## La3Pd2In9 (space group Immm)
DFT-r2SCAN results
intraband plasma frequency: 3.07 eV
square root of the mean-square Fermi velocity: 4.98 ×10⁵ m/s
figure of merit ρ_0λ: 27.7 ×10⁻¹⁶ Ω m²
smallest principal plasma frequency: 2.19 eV
ħω_p (max): 3.57 eV
best-axis ρλ: 21.1 ×10⁻¹⁶ Ω m²

## orthorhombic In₃Se (space group Imm2)
r2SCAN+rVV10 results
intraband plasma frequency: 5.54 eV
square root of the mean-square Fermi velocity: 9.97 ×10⁵ m/s
figure of merit ρ_0λ: 16.8 ×10⁻¹⁶ Ω m²
smallest principal plasma frequency: 4.24 eV
ħω_p (max): 6.37 eV
best-axis ρλ: 13.5 ×10⁻¹⁶ Ω m²

## monoclinic In₂Hf₃Se₆ (space group C2/m)
r2SCAN+rVV10 results
intraband plasma frequency: 2.94 eV
square root of the mean-square Fermi velocity: 4.96 ×10⁵ m/s
figure of merit ρ_0λ: 28.5 ×10⁻¹⁶ Ω m²
smallest principal plasma frequency: 1.00 eV
ħω_p (max): 3.53 eV
best-axis ρλ: 19.8 ×10⁻¹⁶ Ω m²

## tetragonal Mg₆PdZn (space group I4/mmm)
DFT-r2SCAN results
intraband plasma frequency: 6.82 eV
square root of the mean-square Fermi velocity: 10.3 ×10⁵ m/s
figure of merit ρ_0λ: 11.6 ×10⁻¹⁶ Ω m²
smallest principal plasma frequency: 6.10 eV
ħω_p (max): 7.16 eV
best-axis ρλ: 10.8 ×10⁻¹⁶ Ω m²

## orthorhombic Ca₃Zn (space group Pnma)
DFT-r2SCAN results
intraband plasma frequency: 2.59 eV
square root of the mean-square Fermi velocity: 3.08 ×10⁵ m/s
figure of merit ρ_0λ: 24.2 ×10⁻¹⁶ Ω m²
smallest principal plasma frequency: 2.39 eV
ħω_p (max): 2.71 eV
best-axis ρλ: 22.4 ×10⁻¹⁶ Ω m²

## Sc2CrRh9 (space group P4/mmm)
DFT-r2SCAN results
intraband plasma frequency: 4.15 eV
square root of the mean-square Fermi velocity: 3.31 ×10⁵ m/s
figure of merit ρ_0λ: 10.8 ×10⁻¹⁶ Ω m²
smallest principal plasma frequency: 3.31 eV
ħω_p (max): 4.51 eV
best-axis ρλ: 9.12 ×10⁻¹⁶ Ω m²

## Sr3Au4In7 (space group C2/m)
DFT-r2SCAN results
intraband plasma frequency: 3.95 eV
square root of the mean-square Fermi velocity: 5.95 ×10⁵ m/s
figure of merit ρ_0λ: 20.7 ×10⁻¹⁶ Ω m²
smallest principal plasma frequency: 3.00 eV
ħω_p (max): 4.94 eV
best-axis ρλ: 13.5 ×10⁻¹⁶ Ω m²

## Mn2FePd5 (space group I4/mmm)
DFT-r2SCAN results
intraband plasma frequency: 3.57 eV
square root of the mean-square Fermi velocity: 3.61 ×10⁵ m/s
figure of merit ρ_0λ: 16.2 ×10⁻¹⁶ Ω m²
smallest principal plasma frequency: 3.34 eV
ħω_p (max): 3.98 eV
best-axis ρλ: 12.7 ×10⁻¹⁶ Ω m²

## tetragonal Ni₂CuZn (space group P4/mmm)
DFT-r2SCAN results
intraband plasma frequency: 4.68 eV
square root of the mean-square Fermi velocity: 6.22 ×10⁵ m/s
figure of merit ρ_0λ: 14.1 ×10⁻¹⁶ Ω m²
smallest principal plasma frequency: 4.64 eV
ħω_p (max): 4.75 eV
best-axis ρλ: 13.6 ×10⁻¹⁶ Ω m²

## tetragonal Co₆AlGe (space group P4/mmm)
DFT-r2SCAN results
intraband plasma frequency: 5.22 eV
square root of the mean-square Fermi velocity: 4.30 ×10⁵ m/s
figure of merit ρ_0λ: 9.34 ×10⁻¹⁶ Ω m²
smallest principal plasma frequency: 5.18 eV
ħω_p (max): 5.23 eV
best-axis ρλ: 9.07 ×10⁻¹⁶ Ω m²

## hexagonal Sr₅Ge₇ (space group P6̄2m)
DFT-r2SCAN results
intraband plasma frequency: 2.40 eV
square root of the mean-square Fermi velocity: 4.42 ×10⁵ m/s
figure of merit ρ_0λ: 39.4 ×10⁻¹⁶ Ω m²
smallest principal plasma frequency: 1.15 eV
ħω_p (max): 3.82 eV
best-axis ρλ: 16.3 ×10⁻¹⁶ Ω m²

## hexagonal Pd₆In₂Te (space group P6̄2m)
DFT-r2SCAN results
intraband plasma frequency: 3.88 eV
square root of the mean-square Fermi velocity: 6.49 ×10⁵ m/s
figure of merit ρ_0λ: 22.7 ×10⁻¹⁶ Ω m²
smallest principal plasma frequency: 3.84 eV
ħω_p (max): 3.90 eV
best-axis ρλ: 22.4 ×10⁻¹⁶ Ω m²